Crystal  Symmetry  Method  Remark  Result
BiLi$_2$NbO$_6$  R3  GGA-PBE  doubtful  hole mass (harmonic mean over directions) 2.404 m_e
CGa$_2$S  R3m  GGA-PBEsol  -  hole mass (harmonic mean over directions) 0.278 m_e; shear modulus (Hill average) 54.06 GPa; Young's modulus (Hill average) 136.8 GPa; elastic constant C11 218.9 GPa; elastic constant C12 69.74 GPa
AgInSe$_4$Zn$_2$  I-42m  GGA-PBEsol  -  hole mass (harmonic mean over directions) 0.125 m_e
AsMnNa  P4/nmm  GGA-PBE  doubtful: the gap is so narrow that the bands may be inverted  hole mass (harmonic mean over directions) 0.380 m_e